DFT results

* BaCaIn2Al2Te8 [P422], -1% (001) biaxial strain: r2SCAN lattice strain perpendicular to the (001) planes 0.402 %
* Cu<sub>2</sub>PS<sub>4</sub> [I-42m], (001)-plane biaxial strain: -1.2%: r2SCAN lattice strain perpendicular to the (001) planes 1.785 %
* GeSi3 [P-4m2], -0.75% biaxial strain in the (001) plane: r2SCAN lattice strain perpendicular to the (001) planes 0.547 %
* AgIn<sub>2</sub>PSe<sub>2</sub> [I-4m2], (001)-plane biaxial strain: +0.5%: HSE06 lattice strain perpendicular to the (001) planes -0.623 %
* Ta<sub>2</sub>Si [I4/mcm], (001)-plane biaxial strain: +3%: r2SCAN lattice strain perpendicular to the (001) planes -2.064 %
* MgCdTe2 [P-4m2], +1.5% biaxial strain in the (001) plane: r2SCAN lattice strain perpendicular to the (001) planes -2.071 %
* Fr<sub>2</sub>AsCl<sub>5</sub> [I4mm], (001)-plane biaxial strain: +0.75%: r2SCAN lattice strain perpendicular to the (001) planes -0.723 %
* SrCaS2 [P4/mmm], -1.5% biaxial strain in the (001) plane: r2SCAN lattice strain perpendicular to the (001) planes 0.499 %
* LaPtIn3 [I4mm], -1% biaxial strain in the (001) plane: r2SCAN lattice strain perpendicular to the (001) planes 2.182 %
* CoPd3 [P4/mmm], +2% biaxial strain in the (001) plane: PBEsol lattice strain perpendicular to the (001) planes -2.591 %
* CdSiP2 [I-42d], -1% biaxial strain in the (001) plane: r2SCAN lattice strain perpendicular to the (001) planes 1.198 %
* rutile HfO<sub>2</sub>, (001)-plane biaxial strain: +2%: r2SCAN lattice strain perpendicular to the (001) planes -1.171 %
* NiCu4 [I4/m], +1.2% biaxial strain in the (001) plane: r2SCAN lattice strain perpendicular to the (001) planes -1.730 %
* SrFeCoSi2 [I-4m2], +1.5% biaxial strain in the (001) plane: r2SCAN lattice strain perpendicular to the (001) planes -1.375 %
* ScInBiO2 [I4mm], -1.2% biaxial strain in the (001) plane: r2SCAN lattice strain perpendicular to the (001) planes 0.694 %
* InGa<sub>2</sub>P<sub>3</sub> [I-4m2], (001)-plane biaxial strain: -1.2%: r2SCAN lattice strain perpendicular to the (001) planes 1.091 %